DFT results

## H-covered Ni(111) at a coverage of 9.6 H atoms/nm², starting from the clean surface, 0.62 nm² supercell
r2SCAN+rVV10 results
remark: its electronic state is in doubt
total number of ruptured back bonds in the cell: 0.0

## an isolated pair of neutral Cl and Au atoms, lowest electronic state found, positive if the Au end is positive
scalar-relativistic r2SCAN results
μ at 0.7 Å separation: -1.09 D
μ at 0.8 Å separation: -1.18 D
μ at 0.9 Å separation: 0.30 D
μ at 1 Å separation: 1.12 D
μ at 1.1 Å separation: 1.56 D
μ at 1.2 Å separation: 1.79 D

## orthorhombic PdSi (Pnma, #62), Cl_{i} center
RPBE results
remark: not checked against measurements; a host atom left its site as it relaxed
formation energy relative to the most stable Cl site in the extreme Pd-rich limit, where a native defect has zero formation energy: 2.40 eV
formation energy relative to the most stable Cl site in the extreme Si-rich limit, where a native defect has zero formation energy: 1.35 eV
defect formation energy relative to the lowest-energy Cl site, with chemical potentials halfway between their extremes: 1.73 eV

## amorphous oxide with a metal composition of In:Ga:Zn = 2:3:1, Ga atom (neighbours O at 1.87, 1.90, 1.93 and 1.97 Å; H at 1.69 Å; nearest metal Ga at 2.91 Å; 1.69 Å from the defect) at an O vacancy holding one H (charge +1; as H on metal; the missing O was bonded to 1 In and 2 Ga; nearest metals Ga at 2.0 Å, In at 2.0 Å, Ga at 2.4 Å, Ga at 3.5 Å and Zn at 3.5 Å)
HSE06 on r2SCAN geometries results
remark: such values missed their lab check; a learned potential made the glass
gallium-71 quadrupolar coupling C_Q: 15.5 MHz
EFG asymmetry parameter η: 0.35

## α-cristobalite SiO2(101) with 4.9 single silanols per nm², C atom (in C9H27N3Sn; bonded to H, 2 C and Sn) of reacted Sn(iPr)(NMe2)3 (turned into C9H27N3Sn (with H2 from the slab, on O)), coverage 0.61 per nm²
HSE06 ΔSCF on r2SCAN+rVV10 geometries results
remark: not checked against measurements; other products may be lower
core-level C 1s binding-energy shift (relative to C bonded to H, 2 C and Sn in gaseous Sn(iPr)(NMe2)3): 0.50 eV

## gaseous MgH(OMe)⁻, doublet, anion of: hydrido(methoxo)magnesium
ωB97X-D3(BJ) results
ZPE correction: 1.205 eV
harmonic wavenumber of the lowest-frequency vibration: 54 cm-1
largest harmonic wavenumber: 2932 cm-1

## gaseous WH2Cl3⁻, triplet, anion of: trichlorodihydridotungsten
r2SCAN-D4//ωB97X-D3(BJ) results
remark: the singlet is spin-contaminated, so the true gap is probably about twice this
electronic energy of the singlet state with respect to the triplet state: 0.33 eV

## wurtzite AlN (P63mc), C on Al's site, charge -1, C relaxed off the site, no free-carrier scattering, 1e20 defects/cm³
HSE06 (partly with r2SCAN force constants) + T-matrix and Boltzmann transport results
remark: the same calculation in r2SCAN missed its lab check on dopants that give free carriers; the defect's scattering is probably a little low
mean inverse phonon lifetime at 2 THz from defect-induced force-constant changes alone: 0.39 ns⁻¹
mean inverse phonon lifetime at 3 THz from defect-induced force-constant changes alone: 2.3 ns⁻¹
mean inverse phonon lifetime at 4 THz from defect-induced force-constant changes alone: 8.9 ns⁻¹
mean inverse phonon lifetime at 6 THz from defect-induced force-constant changes alone: 120 ns⁻¹
mean inverse phonon lifetime at 8 THz from defect-induced force-constant changes alone: 130 ns⁻¹
mean inverse phonon lifetime at 12 THz from defect-induced force-constant changes alone: 130 ns⁻¹

## monoclinic YAl3N4 (Cm, #8), Co_{i} center, alloy with an ordered atomic arrangement
r2SCAN results
remark: a lower state may be missing
local magnetic moment on the Co atom in charge state +1, within its PAW sphere: 1.81 μ_B
local magnetic moment on the Co atom in charge state 0, within its PAW sphere: 1.02 μ_B

## nitrogen-incorporated SiO2 on Si(110), Si dangling bond (backed by three Si, a centre of the Pb family) near the interface, 0.8 Å from interface 1 on the Si side
TASK results
remark: one site in one model; the same calculation in HSE06 failed its lab check
effective correlation energy U_eff at charge state 0: 0.92 eV

## rocksalt MgO with 2 Mg replaced by Be in a supercell of 16 formula units, one quasi-random cell, (111) film clamped to the lattice of VN, space group P1, pseudocubic axes a ≤ b ≤ c, single domain at 0 K and fixed strain
r2SCAN+rVV10 with PBEsol's Born charges and ε∞ results
remark: not checked against measurements; r2SCAN+rVV10 misses the rise in permittivity seen in real (Be,Mg)O films
through-thickness large-signal dielectric constant κ for a ±1 MV/cm field swing: 9.22
electric-field-induced polarisation normal to the film plane at 1 MV/cm: 0.73 μC cm⁻²
dielectric energy storage density under a field of 1 MV/cm perpendicular to the film: 0.36 J/cm³

## melt-quenched amorphous InGaZnO4 (quench rate 270 K/ps), O atom (bonded to 1 In, 1 Ga and 2 Zn at 1.88 to 2.29 Å), defect-free quenched configuration #2
LAK on r2SCAN geometries results
remark: such values missed their lab check; a learned potential made the glass
¹⁷O quadrupole coupling constant (C_Q): 3.66 MHz

## diamond cubic Si, In_{Si} center, charge-state-specific ground-state geometry
DD-r2SCAN results
transition level ε(-1/0) measured from the VBM: 0.14 eV
d(ET − EV)/dp, 0/-1 level: -2 meV/GPa
pressure coefficient of the energy separation from the (0/-1) level up to the CBM: -15 meV/GPa
measured: Si (Fd-3m): defect level above the valence band 0.155 eV (for In, acceptor, substitutional)

## 4H-SiC(0001), with one H on each top Si atom, band of the Hf-Cl stretch of Cl bonded to Hf (mixed with the motion of the slab's own bonds; 2 modes per cell) at the reacting site after the step Si-H* + HfCl4 → Si-HfCl3* + HCl, 1.0 nm² cell
r2SCAN+rVV10 results
remark: the product may have lower forms; less sure, as it couples to atoms that were held
harmonic wavenumber of the lowest mode in the band: 366 cm-1
ν̃_harm of the band's highest-wavenumber component: 399 cm-1
harmonic frequency (E ⊥ surface): 388 cm-1
harmonic wavenumber for an electric field parallel to the surface: 372 cm-1

## cyclopentadienyl (Cp) adlayer on Ir(211), supercell area of 1.82 nm²
rev-vdW-DF2 results
work function at a coverage of 0.5 per nm²: 5.01 eV
mean net charge per adsorbate from Bader analysis, coverage 0.5 per nm²: -0.11 e
work function at a coverage of 1.1 per nm²: 4.58 eV
mean net charge per adsorbate from Bader analysis, coverage 1.1 per nm²: -0.14 e
work function at a coverage of 1.6 per nm²: 4.24 eV
mean net charge per adsorbate from Bader analysis, coverage 1.6 per nm²: -0.16 e

## a-Al2O3 (7.2 OH/nm²), isopropoxodimethylaluminium adsorbed, 1.11 nm² slab cell, gas phase at 10 Pa
transition-state theory on optB88-vdW//r2SCAN+rVV10 results
remark: not checked against measurements; includes a surface proton's move; one patch of a glass that a learned potential made; the slab has a lower form
log₁₀ of the equilibrium fractional surface coverage of the undissociated molecule at 250 °C, reactions excluded: 0.0

## bare Ru(0001), reaction [C4H9S]* + SiH3(NiPr2) → NiPr2* + [C4H9S]SiH3 (SiH3(NiPr2) = (diisopropylamino)silane) at a full inhibitor layer of butanethiol (bound by BuSH → C4H9S* + ½ H2; 5.7 per nm²), less one molecule per cell,, 1.57 nm² cell, gas at 10 Pa
transition-state theory on optB88-vdW//r2SCAN+rVV10 results
remark: not checked against measurements; from a constrained structure, not a true saddle; the final products' energy is unknown; with estimated vibrations
log10(r_net / s⁻¹) per site at 150 °C, competing reactions neglected: -37.2
log10(r_net / s⁻¹) per site at 250 °C, competing reactions neglected: -30.3
log10(r_net / s⁻¹) per site at 350 °C, competing reactions neglected: -25.6

## V_N near the SiO2/Si3N4 interface, 0.3 Å from interface 2 in a-Si3N4, coordinated by 3 Si
HSE06 results
remark: one site in one model; shallow levels aren't counted
energetically favored charge state with the Fermi level at the top of the valence band of amorphous Si3N4: 1 e
stable defect charge for the Fermi level at the bottom of the conduction band of amorphous Si3N4: -1 e

## Ti(0001) with 0.8 Cl per nm² on its terrace, etch step *TiCl + *Cl → TiCl2(g) (the Ti is an adatom, and takes Cl from the terrace), 1.19 nm² cell
rev-vdW-DF2//r2SCAN+rVV10 results
remark: not checked against measurements; its electronic state is in doubt; r2SCAN+rVV10's magnetism here may be an artefact; the open-shell product is less sure
ΔEr for forming the separated products: 4.91 eV
desorption energy (E_des) of the gas-phase product: 4.76 eV
negative of the adsorption energy of the gaseous product in its most stable adsorbed form found: 4.95 eV

## CH3CH2CH2C adsorbed on Si-terminated hexagonal MoSi2(10-11)
r2SCAN+rVV10//rev-vdW-DF2 results
remark: the same calculation in rev-vdW-DF2 missed its lab check
energy of formation from CH4(g) and H2(g): 3.11 eV

## the gas-phase dissociation CF3I → CF3 + I
CCSD(T)//ωB97X-D3(BJ) results
remark: not checked against measurements
bond dissociation energy at 0 K: 2.24 eV

## polar orthorhombic Hf0.5Zr0.5O2 (space group 29) with cation-site Zn at 3.12% and compensating O vacancies on 1.56% of the O sublattice, all stresses relaxed to zero, one SQS model Zr16Hf15ZnO63, homogeneous (not domain-wall) switching with polar and spacer layers swapped
PBEsol results
remark: the same calculation in r2SCAN+rVV10 missed its lab check; another path to the same state is lower; real films switch at far lower fields
forward-switching intrinsic Ec, from the steepest gradient of the energy–polarization path: 16.7 MV/cm
intrinsic coercive field from max. dE/dP along the path, backward switching: 14.1 MV/cm

## polar orthorhombic (Pca21) ZrO2 with Y on 12.5% of the cation sites and F on 6.25% of the anion sites, stress-free, one quasi-random Zr28Y4O60F4 cell, uniform polarization reversal through the tetragonal structure
HSE06 on r2SCAN+rVV10 geometries results
remark: not checked against measurements; the tetragonal structure is distorted
transition-state energy for polarization switching, relative to the initial polar state: 44.0 meV per formula unit

## hydrolytic cleavage of the silicon–carbon bond in Si(OH)3-CH2SiH3 (a molecular model for SiC or SiCO) by liquid water, associative mechanism, in pure water, 4 extra water molecules treated explicitly
ωB97M-V/C-PCM//B3LYP-D4 results
remark: this method missed its lab check
effective activation Gibbs energy at 25 °C (maximum rise above the lowest preceding minimum, reactants included): 189.7 kJ mol⁻¹
log10(k_Eyring/s⁻¹) per bond at 25 °C in pure water: -20.4